AuCu7Sn8 (P2/m), neutral Cu vacancy (site 4 of 5), 32-atom cell | hybrid DFT (HSE06) | density of states within about 0.4 eV of the Fermi energy 0.288 states/eV per atom
HfCuSn (P4/nmm, #129), Ti replacing Hf, on 1 of 8 sublattice sites | DFT (PBEsol) | density of states within about 0.4 eV of the Fermi energy 0.454 states/eV per atom
HfZr$_2$Ti$_5$N$_4$ (Pmm2, #25) | DFT (r2SCAN) | density of states within about 0.4 eV of the Fermi energy 0.484 states/eV per atom
TiPdAu6 (C2/m), Zn substituting for Pd, 1 in 4 | HISS | density of states within about 0.4 eV of the Fermi energy 0.363 states/eV per atom
MgSc$_3$Ni$_2$ (P4/mmm, #123), Ca replacing Mg, 25% Ca doping | HISS | density of states within about 0.4 eV of the Fermi energy 0.516 states/eV per atom
Y$_5$Si$_3$ (P6$_3$/mcm, #193), Sb replacing Si, on 1 of 12 sublattice sites | r2SCAN-L | density of states within about 0.4 eV of the Fermi energy 0.615 states/eV per atom
HfGa$_7$ (Fm$\bar{3}$m, #225), Si replacing Ga (next to 12 Ga), on 1 of 28 sublattice sites | SG4 | density of states within about 0.4 eV of the Fermi energy 0.473 states/eV per atom
MgSc$_4$Zr (P4/mmm, #123), Nb replacing Sc (next to 8 Sc and 4 Zr), on 1 of 16 sublattice sites | r2SCAN+SOC | density of states within about 0.4 eV of the Fermi energy 1.303 states/eV per atom
SnPtS$_2$Te$_2$ (Pm, #6), neutral interstitial Te, supercell size: 24 atoms | rVV10 | density of states within about 0.4 eV of the Fermi energy 0.394 states/eV per atom
Ba2Hg (I4/mmm) | r2SCAN+D3(BJ)-ATM+SOC | density of states within about 0.4 eV of the Fermi energy 0.894 states/eV per atom
CaTi$_4$O$_8$ (R$\bar{3}$m, #166), N replacing O (site 2 of 2), 12.5% N doping | MS-B86bl | density of states within about 0.4 eV of the Fermi energy 0.392 states/eV per atom
ZrAuInSn (Pmmm, #47) | HISS | density of states within about 0.4 eV of the Fermi energy 0.326 states/eV per atom
Mg2FeCo3 (R-3m), Ga substituting for Co, 1 in 12 | DFT (PBEsol) | density of states within about 0.4 eV of the Fermi energy 1.024 states/eV per atom | spin polarisation of the electronic states near the Fermi level -39.77 % | maximum site-projected spin moment 2.289 Bohr magnetons
AuCuIn$_4$ (P4/mmm, #123) | DFT (r2SCAN) | density of states within about 0.4 eV of the Fermi energy 0.297 states/eV per atom
InRuCo$_2$C (Cmmm, #65) | DFT (PBEsol) | density of states within about 0.4 eV of the Fermi energy 0.791 states/eV per atom | spin polarisation of the electronic states near the Fermi level -24.71 % | maximum site-projected spin moment 0.516 Bohr magnetons
Ti2InN (P63/mmc), Se substituting for N, 1 in 8 | r2SCAN+SOC | density of states within about 0.4 eV of the Fermi energy 0.549 states/eV per atom
PdAu14In (Amm2), neutral Au vacancy (site 4 of 7), 32-atom cell | DFT (PBEsol) | density of states within about 0.4 eV of the Fermi energy 0.294 states/eV per atom
NbW3CN3 (Cm), Bi substituting for W (next to 1 C and 5 N), 1 in 9 | DFT (PBEsol) | density of states within about 0.4 eV of the Fermi energy 0.338 states/eV per atom
InB$_4$N$_4$P (R3m, #160) | r2SCAN+rVV10 | density of states within about 0.4 eV of the Fermi energy 0.127 states/eV per atom
NiAs-type aluminum arsenide, Na replacing Al, on 1 of 18 sublattice sites | DFT (LDA) | density of states within about 0.4 eV of the Fermi energy 0.331 states/eV per atom
NbMoCo$_4$ (P$\bar{3}$m1, #164) | DFT (PBEsol) | density of states within about 0.4 eV of the Fermi energy 1.527 states/eV per atom | spin polarisation of the electronic states near the Fermi level -2.47 % | G$_H$ 118.9 GPa | isotropic Young's modulus in the Voigt–Reuss–Hill (VRH) scheme 310.8 GPa | elastic modulus C$_{11}$ 457.6 GPa | elastic modulus C$_{12}$ 170.9 GPa
Th3P4-type La$_3$S$_4$ | HISS (remark: doubtful: the average over energy may be far from the value at the Fermi level itself, and can even change the other way) | density of states within about 0.4 eV of the Fermi energy 0.572 states/eV per atom
YMn8Fe4 (#71), vanadium-on-manganese substitution (14-fold site), site fraction 1/16 | DFT (PBEsol) (remark: doubtful) | density of states within about 0.4 eV of the Fermi energy 1.332 states/eV per atom | spin polarisation of the electronic states near the Fermi level 4.70 % | total magnetization of the cell 8.156 Bohr magnetons | maximum site-projected spin moment 1.266 Bohr magnetons
mitrofanovite Pt3Te4 (R-3m) | DFT (r2SCAN) | density of states within about 0.4 eV of the Fermi energy 0.317 states/eV per atom
La$_2$Ir$_4$GeAs$_3$ (P$\bar{4}$m2, #115), Ga replacing Ge, on 1 of 4 sublattice sites | DFT (r2SCAN) | density of states within about 0.4 eV of the Fermi energy 0.510 states/eV per atom
Ir4SeO7 (R-3), close pair | DFT (r2SCAN) | density of states within about 0.4 eV of the Fermi energy 0.576 states/eV per atom
BaIrGe$_3$ (I4mm, #107), As replacing Ge (4-fold site), on 1 of 15 sublattice sites | DFT (r2SCAN) | density of states within about 0.4 eV of the Fermi energy 0.352 states/eV per atom
SrLaRh$_2$N$_2$ (P$\bar{4}$m2, #115), neutral Sr vacancy, supercell size: 24 atoms | r2SCAN+D3(BJ)-ATM+SOC (remark: doubtful) | density of states within about 0.4 eV of the Fermi energy 0.379 states/eV per atom
calcium nickel nitride (P4$_2$/mmc, #131), Mg replacing Ni, on 1 of 8 sublattice sites | hybrid DFT (HSE06) | density of states within about 0.4 eV of the Fermi energy 0.107 states/eV per atom | spin polarisation of the electronic states near the Fermi level -90.28 % | maximum site-projected spin moment 1.001 Bohr magnetons
Y$_6$CoCu$_5$ (Immm, #71) | hybrid DFT (HSE06) | density of states within about 0.4 eV of the Fermi energy 0.551 states/eV per atom
Zr$_3$VC$_2$ (P6$_3$/mmc, #194), neutral interstitial Zr, supercell size: 36 atoms | DFT (r2SCAN) (remark: not the ground state) | density of states within about 0.4 eV of the Fermi energy 0.511 states/eV per atom | spin polarisation of the electronic states near the Fermi level 4.48 % | total magnetization of the cell 8.632 Bohr magnetons | maximum site-projected spin moment 1.781 Bohr magnetons
Ca3Pt2In3 (P31m), Ir substituting for Pt, 1 in 6 | DFT (PBEsol) | density of states within about 0.4 eV of the Fermi energy 0.547 states/eV per atom